formula & case & theory & remark & result \\
\hline
bare (100) face of TiN & reaction Mo(CO)6 → Mo(CO)5* + CO* at a full inhibitor layer of ethanol (bound by EtOH → C2H5O* + ½ H2; 6.7 per nm²), less one molecule per cell,, 1.78 nm² cell, gas at 10 Pa & transition-state theory on r2SCAN+rVV10 & not checked against measurements; with estimated vibrations & Arrhenius activation energy of the surface reaction starting from the adsorbed state at 250 °C 1.13 eV; base-10 logarithm of the Arrhenius A factor for reaction from the adsorbed precursor state in s⁻¹ at 250 °C 10.6; log10 of the rate constant from the adsorbed state in s⁻¹ at 250 °C -0.3; log10 of the forward rate per site in s⁻¹ at 250 °C, ignoring the reverse reaction -8.2 \\
amorphous HfO2 surface with an OH density of 6.7 nm⁻² & reaction O-H* + LaCp3 → O-La(C5H5)2* + CpH (LaCp3 = tris(cyclopentadienyl)lanthanum) at a full inhibitor layer of butanethiol (bound by BuSH + OH* → C4H9S* + H2O; 3.3 per nm²), less one molecule per cell,, 1.19 nm² cell & r2SCAN+rVV10 & one patch of a glass that a learned potential made & Bader net atomic charge of the reacting O at the saddle point -1.28 e; Bader net atomic charge of the reacting H at the saddle point 0.35 e; Bader net atomic charge of the reacting La at the saddle point 1.93 e; Bader net atomic charge of the reacting C at the saddle point -0.22 e \\
amorphous SiO2 surface with an OH density of 4.1 nm⁻² & reaction [C6H5O]* + MoCl5 → Cl* + [C6H5O]MoCl4 at a full inhibitor layer of phenol (bound by phenol + OH* → C6H5O* + H2O; 4.1 per nm²), less one molecule per cell,, 1.45 nm² cell, gas at 10 Pa & transition-state theory on r2SCAN+rVV10 & not checked against measurements; an unconfirmed saddle; one patch of a glass that a learned potential made; the slab has a lower form; with estimated vibrations & Arrhenius activation energy of the surface reaction starting from the adsorbed state at 400 °C 1.45 eV; base-10 logarithm of the Arrhenius A factor for reaction from the adsorbed precursor state in s⁻¹ at 400 °C 11.3; log10 of the rate constant from the adsorbed state in s⁻¹ at 400 °C 0.5; log10 of the reverse rate constant in s⁻¹ at 400 °C 2.9; log10 of the reactive sticking coefficient at 400 °C -11.7 \\
bare Ru(0001) & HfCl4 adsorbed on a full inhibitor layer of 1-hexene (bound by BuCHCH2 → C6H11* + ½ H2; 4.4 per nm²), less one molecule per cell,, 1.57 nm² cell, gas at 10 Pa & transition-state theory on r2SCAN+rVV10 & not checked against measurements; it binds more strongly between the inhibitors; rates may be too high at low temperature; with estimated vibrations & log10(equilibrium coverage) of the molecularly adsorbed species at 250 °C, as a fraction of sites and with reactions neglected -6.4 \\
bare W(110) surface & AlCl3 adsorbed on a full inhibitor layer of butanethiol (bound by BuSH → C4H9S* + ½ H2; 6.1 per nm²), less one molecule per cell,, 1.48 nm² cell, gas at 10 Pa & transition-state theory on optB88-vdW//r2SCAN+rVV10 & not checked against measurements; it binds more strongly between the inhibitors; the reference layer relaxed to a lower form; with estimated vibrations & log10(equilibrium coverage) of the molecularly adsorbed species at 250 °C, as a fraction of sites and with reactions neglected -7.4 \\
amorphous Si3N4 with 4.3 NH2 and 4.3 NH per nm² & bis(ethylcyclopentadienyl)ruthenium adsorbed on a full inhibitor layer of pinacolborane (bound by HBpin + H* → BC6H12O2* + H2; 1.7 per nm²), less one molecule per cell,, 1.16 nm² cell & optB88-vdW//r2SCAN+rVV10 & not checked against measurements; one patch of a glass that a learned potential made; the slab has a lower form & adsorption energy for molecular (undissociated) adsorption, negative if favorable -1.49 eV \\
bare Cu(111) & reaction AlHMe2 → AlMe2* + H* (AlHMe2 = hydridodimethylaluminium) at a full inhibitor layer of butanethiol (bound by BuSH → C4H9S* + ½ H2; 6.1 per nm²), 1.48 nm² cell & optB88-vdW//r2SCAN+rVV10 & not checked against measurements; the top may be a constrained point on the way into the layer & ETS − E(separated reactants) 1.91 eV \\